Calculated properties

According to PBEsol, neutral O at an interstitial site in orthorhombic Y<sub>5</sub>Ni<sub>2</sub>Te (Fmmm) (32-atom supercell, referenced to the pure elements) (remark: doubtful: it relaxed to a cell whose proportions differ from the given one's by over 8%) has a formation energy of -5.04 eV. According to HSE06, a neutral Ge-on-Pd antisite defect in tetragonal WPdNi<sub>2</sub>Ge<sub>2</sub> (P4mm) (24-atom supercell, referenced to the pure elements) (remark: doubtful: it includes the strain energy of another functional's geometry) has a formation energy of 1.45 eV. At the r²SCAN+rVV10 level, a neutral Se vacancy (site 1 of 3) in In4Ga2Te3Se3 (P3m1) (36-atom cell, from the pure elements) shows a formation energy of 2.85 eV. According to r2SCAN, a neutral Mg vacancy defect (next to 4 Mg and 4 Zn) in cubic Mg<sub>2</sub>ScZn (F-43m) (32-atom supercell, referenced to the pure elements) (remark: doubtful) has a formation energy of 0.88 eV. According to r2SCAN, neutral O at an interstitial site in rhombohedral ordered W<sub>0.5</sub>Mo<sub>0.5</sub> (R3) (32-site supercell, μ_W at the W-rich limit) has a formation energy of 0.05 eV. At the MACE-MPA-0 (machine-learned potential) level, a neutral Cd vacancy defect in tetragonal BeCdSe<sub>2</sub> (I-42d) (32-atom supercell, referenced to the pure elements) shows a formation energy of 1.76 eV. According to HSE06, a neutral Cu vacancy defect in monoclinic RuCuAl<sub>6</sub> (P2/m) (32-atom supercell, referenced to the pure elements) (remark: doubtful: it includes the strain energy of another functional's geometry) has a formation energy of 0.71 eV. At the mBEEF level, a neutral Ag-on-Au antisite defect in tetragonal AuAg<sub>2</sub>Sn (P4/mmm) (32-atom supercell, referenced to the pure elements) (remark: doubtful: it includes the strain energy of another functional's geometry) shows a formation energy of 0.22 eV. At the PBEsol level, a neutral In vacancy defect (12-fold site) in tetragonal YbCoIn<sub>5</sub> (P4/mmm) (28-atom supercell, referenced to the pure elements) shows a formation energy of 1.39 eV. According to HSE06, a neutral Ga vacancy defect (site 1 of 2) in rhombohedral Ga<sub>6</sub>AlAs<sub>7</sub> (R3) (42-atom supercell, referenced to the pure elements) (remark: doubtful: it includes the strain energy of another functional's geometry) has a formation energy of 4.44 eV. At the r2SCAN level, a neutral Ba vacancy defect (16-fold site) in hexagonal Ba<sub>5</sub>Al<sub>5</sub>Si (P-6m2) (44-atom supercell, referenced to the pure elements) (remark: doubtful) shows a formation energy of 1.49 eV. At the rev-vdW-DF2 level, a neutral Au-on-Cu antisite (next to 1 Au, 1 In and 6 Sn) in Au2Cu3InSn6 (R-3) (24-atom cell, from the pure elements) (remark: doubtful: it includes the strain energy of another functional's geometry) shows a formation energy of -0.03 eV. According to HSE06, a neutral Mo-on-W antisite defect (site 2 of 4) in monoclinic ordered W<sub>0.8</sub>Mo<sub>0.2</sub>S<sub>1.4</sub>Se<sub>0.6</sub> (Cm) (30-atom supercell, referenced to the pure elements) (remark: doubtful: it includes the strain energy of another functional's geometry) has a formation energy of -0.32 eV. According to PBEsol, a neutral Si-on-Ag antisite defect in tetragonal BaMg<sub>2</sub>AgSi (I4mm) (25-atom supercell, referenced to the pure elements) has a formation energy of -0.41 eV. At the LDA level, a neutral In vacancy defect in cubic MgInBi (F-43m) (24-atom supercell, referenced to the pure elements) (remark: doubtful: it includes the strain energy of another functional's geometry) shows a formation energy of 0.55 eV. According to PBEsol, a neutral Zr-on-Te antisite (next to 2 Ti and 1 Zr) in a sheet of Zr2TiTe6 (27-atom cell, from the pure elements) has a formation energy of 2.51 eV. At the AM05 level, a neutral Hg-on-Se antisite defect (next to 3 Cd and 1 Hg) in triclinic PbCd<sub>2</sub>Hg<sub>2</sub>Se<sub>5</sub> (P1) (30-atom supercell, referenced to the pure elements) (remark: doubtful: it includes the strain energy of another functional's geometry) shows a formation energy of 2.09 eV. At the MACE-MPA-0 (machine-learned potential) level, a neutral Pd-on-Ca antisite in Ca2MnPd9 (P4/mmm) (24-atom cell, from the pure elements) shows a formation energy of 2.13 eV. According to WC, a neutral F interstitial in RbZn4As3 (P4/mmm) (32-atom cell, from the pure elements) (remark: doubtful: it includes the strain energy of another functional's geometry) has a formation energy of -2.71 eV. According to PET-OMat-S (machine-learned potential), a neutral Zn-on-Hg antisite defect in monoclinic HgZn<sub>2</sub>SSe<sub>2</sub> (Cm) (36-atom supercell, referenced to the pure elements) has a formation energy of -1.10 eV. At the HSE06 level, a neutral Ga vacancy defect (site 1 of 5) in orthorhombic InGa<sub>5</sub>AlP<sub>7</sub> (Imm2) (28-atom supercell, referenced to the pure elements) (remark: doubtful: it includes the strain energy of another functional's geometry) shows a formation energy of 5.41 eV. According to GAM, a neutral Cd vacancy defect (site 1 of 4) in rhombohedral Cd<sub>4</sub>Zn<sub>3</sub>S<sub>6</sub>Se (R3m) (42-atom supercell, referenced to the pure elements) (remark: doubtful: it includes the strain energy of another functional's geometry) has a formation energy of 3.44 eV. According to LDA, a neutral Hf vacancy in HfZrCr4 (F-43m) (24-atom cell, from the pure elements) (remark: doubtful: it includes the strain energy of another functional's geometry) has a formation energy of 5.76 eV. At the r²SCAN+rVV10 level, a neutral Al vacancy defect in tetragonal Ta<sub>2</sub>Co<sub>2</sub>AlSb (I-42d) (24-atom supercell, referenced to the pure elements) (remark: doubtful: it includes the strain energy of another functional's geometry) shows a formation energy of 5.43 eV. According to PBEsol, a neutral Mg vacancy defect in tetragonal Mg<sub>2</sub>NiGa<sub>8</sub> (P4/mmm) (33-atom supercell, referenced to the pure elements) has a formation energy of 0.43 eV. At the optB86b-vdW level, neutral C at an interstitial site in rhombohedral Ti<sub>4</sub>SnTe<sub>8</sub> (R-3m) (26-atom supercell, referenced to the pure elements) (remark: doubtful: it includes the strain energy of another functional's geometry) shows a formation energy of 1.13 eV. At the HSE06 level, a neutral Pb vacancy in UPb2TeO8 (P21/c) (24-atom cell, from the pure elements) (remark: doubtful: it includes the strain energy of another functional's geometry) shows a formation energy of 5.28 eV. According to HSE06, a neutral Cr self-interstitial in orthorhombic CuInCrS<sub>4</sub> (Imma) (28-atom supercell, referenced to the pure elements) (remark: doubtful: it includes the strain energy of another functional's geometry) has a formation energy of -3.23 eV. At the HSE06 level, a neutral Pd vacancy (site 4 of 5) in NbPd14Al (P4/mmm) (32-atom cell, from the pure elements) (remark: doubtful: it includes the strain energy of another functional's geometry) shows a formation energy of 1.19 eV. At the PBEsol level, a neutral Si-on-Ta antisite defect in orthorhombic ordered Zr<sub>0.5</sub>Ti<sub>0.5</sub>TaSi<sub>4</sub> (Amm2) (36-atom supercell, referenced to the pure elements) (remark: doubtful: it relaxed to a cell whose proportions differ from the given one's by over 8%) shows a formation energy of 2.63 eV. According to PBEsol, neutral C at an interstitial site in orthorhombic AgCu<sub>9</sub> (Cmmm) (50-site supercell, μ_Cu at the Cu-rich limit) has a formation energy of 2.26 eV. At the r²SCAN+D4 level, a neutral La-on-Na antisite defect (site 2 of 2) in monoclinic Na<sub>2</sub>LaBiTe<sub>4</sub> (P2/m) (32-atom supercell, referenced to the pure elements) (remark: doubtful) shows a formation energy of -0.43 eV.